DFT results

[r2SCAN meta-GGA] Ag4Zn5 (I4/mmm), (100) surface, 8.2 Å film: work function = 4.16 eV
[DFT-LDA] InAl3P3As (P1), Ga substituting for Al (site 2 of 3), 1 in 12 (remark: doubtful: it includes the strain energy of another functional's geometry): substitution energy = 0.41 eV